With PET-MAD-S 1.6 (machine-learned potential), we obtain for NbNO5 in P4/nmm a bulk modulus K of 141 GPa.

Calculations on Sc8Co4SnSb3 in Cm with PET-OMat-S (machine-learned potential) yield a bulk modulus K of 84 GPa.

Calculations on Fe5PtPdNi in Immm with MACE-MPA-0 (machine-learned potential) yield a bulk modulus K of 165 GPa.

With optB88-vdW, we obtain for CsRhS2 in R3m a bulk modulus K of 68 GPa.